Calculated properties

Formula	Space group	Theory	Atomic volume [Å3/atom]
AlGaZnS4	I-4, No. 82	r²SCAN	20.9
Ta2Ni2Mg2O9	P-3c1, No. 165	r2SCAN+U	10.7
Na3GaF6	P21/c	r²SCAN	12.0
CoCu2YBa2O7	Ima2, No. 46	r²SCAN	13.9